Calculated properties

At the HSE06 hybrid DFT level, trigonal Cd₃Ga₂ in P3̄m1 shows a density of states within about 0.2 eV of the Fermi energy of 0.258 states/eV per atom, an elastic stiffness coefficient c11 of 47.50 GPa, an elastic stiffness coefficient c12 of 42.02 GPa, an elastic stiffness coefficient c13 of 38.98 GPa, an elastic stiffness coefficient c33 of 46.42 GPa and an elastic stiffness coefficient c44 of -4.60 GPa.
At the HSE12 level, YTaC2 in R-3m shows a density of states within about 0.2 eV of the Fermi energy of 0.101 states/eV per atom.
According to HSE06 hybrid DFT, trigonal Co₃Ag₂Cu₃ in P3m1 has a density of states within about 0.2 eV of the Fermi energy of 0.299 states/eV per atom, a spin polarization near the Fermi level of -22.11 % and a maximum atom-resolved spin moment of 2.263 μ_B.
According to DFT-LDA, tetragonal CaRh₂GaSi in I4mm (15 GPa) has a density of states within about 0.2 eV of the Fermi energy of 0.396 states/eV per atom.